First-principles data

orthorhombic CrO3 (space group Ama2), under biaxial strain of -1.2% in the (001) plane
functional: PBE+D3(BJ)
energy relative to the unstrained cell: 1.090 meV/atom
mean in-plane stress, positive in tension: -0.738 GPa

wurtzite GaAs (space group P63mc), -0.75% uniaxial strain along [0001]
functional: bond-order (force field)
energy relative to the unstrained cell: 0.480 meV/atom
uniaxial stress, positive in tension: -0.896 GPa

TaNbC2 (space group P-6m2), -1.2% biaxial strain in the (11-20) plane
functional: PET-OMat-S (machine-learned potential)
energy relative to the unstrained cell: 6.080 meV/atom
mean in-plane stress, positive in tension: -6.946 GPa

orthorhombic Co2Fe3 (space group Fmmm), +2% equibiaxial strain in (100), other strain components zero
functional: MACE-MPA-0 (machine-learned potential)
energy relative to the unstrained cell: 11.78 meV/atom
mean in-plane stress, positive in tension: 7.824 GPa

trigonal Ge3Si (space group P3m1), under biaxial strain of -1.5% in the (0001) plane
functional: rSCAN
energy relative to the unstrained cell: 6.549 meV/atom
mean in-plane stress, positive in tension: -3.208 GPa

8H-ZnS (space group P63mc), +4.5% uniaxial strain along [0001]
functional: DFT-LDA
energy relative to the unstrained cell: 14.54 meV/atom
uniaxial stress, positive in tension: 5.528 GPa

hexagonal CaGa2 (space group P6_3/mmc), under biaxial strain of -1% in the (0001) plane
functional: PET-OMat-S (machine-learned potential)
energy relative to the unstrained cell: 1.608 meV/atom
mean in-plane stress, positive in tension: -1.207 GPa

Sn2CSi5 (space group Cmm2), -3% uniaxial strain along [100], other dimensions held
functional: PET-OMAD-S (machine-learned potential)
energy relative to the unstrained cell: 9.042 meV/atom
uniaxial stress, positive in tension: -4.657 GPa

tetragonal Bi2Pt (space group I4/mmm), under biaxial strain of +2% in the (001) plane
functional: r²SCAN+rVV10
remark: doubtful
energy relative to the unstrained cell: 5.369 meV/atom

monoclinic Mo3S6Se2W (space group Cm), +4.5% equibiaxial strain in (100), other strain components zero
functional: PET-OMAD-S+D3(BJ) (machine-learned potential)
energy relative to the unstrained cell: 57.51 meV/atom
mean in-plane stress, positive in tension: 11.10 GPa

trigonal C2SiTa (space group P3m1), uniaxial [11-20] strain of -4.5%, laterally clamped
functional: PET-OMat-S (machine-learned potential)
energy relative to the unstrained cell: 29.16 meV/atom
uniaxial stress, positive in tension: -17.32 GPa

Ge2SiN4 (space group Pm), -1% uniaxial strain along [010]
functional: DFT-LDA
energy relative to the unstrained cell: 1.573 meV/atom
uniaxial stress, positive in tension: -4.336 GPa

B1 PbSe, under biaxial strain of -1% in the (111) plane
functional: DFT (PBE)
energy relative to the unstrained cell: 1.347 meV/atom
mean in-plane stress, positive in tension: -0.714 GPa

monoclinic Nb3Se6Ta (space group Pm), +2% equibiaxial strain in (001), other strain components zero
functional: PET-OMat-S (machine-learned potential)
energy relative to the unstrained cell: 6.754 meV/atom
mean in-plane stress, positive in tension: 2.391 GPa

orthorhombic Ba3O9Ti2Zr (space group Cmmm), under biaxial strain of -0.8% in the (001) plane
functional: PET-OMat-S+D3(BJ) (machine-learned potential)
energy relative to the unstrained cell: 1.845 meV/atom
mean in-plane stress, positive in tension: -2.763 GPa

Co3NiSi8 (space group C2/m), +2.4% biaxial strain in the (100) plane
functional: PET-OMat-S (machine-learned potential)
energy relative to the unstrained cell: 11.50 meV/atom
mean in-plane stress, positive in tension: 5.919 GPa

cubic Cr4FeMnS8 (space group F-43m), ε_[110] = -3%, uniaxial
functional: SevenNet-0 (machine-learned potential)
remark: not the ground state
energy relative to the unstrained cell: 3.259 meV/atom
uniaxial stress, positive in tension: -1.933 GPa

tetragonal Ba2O6SnZr (space group P4/mmm), ε_[001] = -1%, uniaxial
functional: rigid-ion Morse (force field)
energy relative to the unstrained cell: 1.298 meV/atom
uniaxial stress, positive in tension: -2.917 GPa

novgorodovaite (CaCH2O3Cl), under biaxial strain of -1% in the (001) plane
functional: PET-MAD-S 1.6 (machine-learned potential)
energy relative to the unstrained cell: 1.078 meV/atom
mean in-plane stress, positive in tension: -1.459 GPa

tetragonal AsGa4N2P (space group I-42m), under biaxial strain of +2% in the (110) plane
functional: PET-MAD-S 1.6 (machine-learned potential)
energy relative to the unstrained cell: 9.074 meV/atom
mean in-plane stress, positive in tension: 4.355 GPa

GeBiSbTe4 (space group R3m), +2.4% uniaxial strain along [1-100], other dimensions held
functional: rev-vdW-DF2
energy relative to the unstrained cell: 3.944 meV/atom
uniaxial stress, positive in tension: 1.656 GPa

monoclinic Hg4S5Se3Zn4 (space group Cm), ε_[100] = +1%, uniaxial
functional: DFT (PBEsol)
energy relative to the unstrained cell: 0.462 meV/atom
uniaxial stress, positive in tension: 0.653 GPa

cubic HfN (space group F-43m), under biaxial strain of +1% in the (110) plane
functional: PET-MAD-S 1.6 (machine-learned potential)
energy relative to the unstrained cell: 3.028 meV/atom
mean in-plane stress, positive in tension: 3.082 GPa

Te2W, free-standing 2D crystal, +2% in-plane biaxial strain
functional: Stillinger-Weber (force field)
energy relative to the unstrained cell: 9.168 meV/atom
mean in-plane stress, positive in tension: 1.915 N/m

trigonal Al2C2Cr3Ti (space group P3m1), ε_[11-20] = +3%, uniaxial
functional: MACE-MPA-0 (machine-learned potential)
energy relative to the unstrained cell: 8.039 meV/atom
uniaxial stress, positive in tension: 7.239 GPa

trigonal Au2BiO4Sc (space group P-3m1), under biaxial strain of +1.5% in the (0001) plane
functional: SevenNet-l3i5 (machine-learned potential)
energy relative to the unstrained cell: 2.457 meV/atom
mean in-plane stress, positive in tension: 1.574 GPa

NaBiTi2O6 (space group P4mm), +1% biaxial strain in the (001) plane
functional: DFT-LDA
energy relative to the unstrained cell: 1.475 meV/atom
mean in-plane stress, positive in tension: 2.182 GPa

monoclinic AlN6Sc5 (space group C2/m), uniaxial [100] strain of +1%, laterally clamped
functional: MACE-MPA-0 (machine-learned potential)
energy relative to the unstrained cell: 1.364 meV/atom
uniaxial stress, positive in tension: 3.908 GPa

Mg2SnGeN4 (space group Pc), +2% biaxial strain in the (001) plane, other dimensions held
functional: PET-OMat-S (machine-learned potential)
energy relative to the unstrained cell: 9.504 meV/atom
mean in-plane stress, positive in tension: 5.550 GPa

hexagonal AgLa5Pb3 (space group P6_3/mcm), under biaxial strain of +0.8% in the (10-10) plane
functional: MACE-MPA-0 (machine-learned potential)
energy relative to the unstrained cell: 0.660 meV/atom
mean in-plane stress, positive in tension: 0.393 GPa

4H-SiC (space group P63mc), +4.5% biaxial strain in the (0001) plane, other dimensions held
functional: Tersoff (force field)
energy relative to the unstrained cell: 71.71 meV/atom
mean in-plane stress, positive in tension: 22.34 GPa

Pt2SSe3 (space group Cm), -0.8% biaxial strain in the (100) plane
functional: DFT-LDA
energy relative to the unstrained cell: 1.352 meV/atom
mean in-plane stress, positive in tension: -1.430 GPa